| Crystal | Symmetry | Case | Theory | Remark | Top optical phonon [cm⁻¹] |
|---|---|---|---|---|---|
| Fe5Ni | P4/mmm | +3% uniaxial strain along [001] | PET-OMat-S (machine-learned potential) | not the ground state; without LO-TO splitting | 289 |
| Sb2Se2Te | R3m | uniaxial strain ∥ [1-100]: +2.4%, transverse dimensions constant | rVV10 | without LO-TO splitting | 173 |